## LuSbS [I4/mmm], on the lattice of LuSbSe
MACE-MPA-0 (machine-learned potential) results
remark: without LO-TO splitting
top zone-centre optical mode: 239 cm^-1

## Mo3SnS7Te [P3m1]
r²SCAN+D3(BJ) results
remark: without LO-TO splitting
top zone-centre optical mode: 448 cm^-1

## ScInSb2S6 [R3m], +3% biaxial strain in the (0001) plane, other dimensions held
rVV10 results
remark: without LO-TO splitting
top zone-centre optical mode: 285 cm^-1

## CsRbBr2 [R-3m], at 3 GPa
DFT-r2SCAN results
remark: without LO-TO splitting
top zone-centre optical mode: 116 cm^-1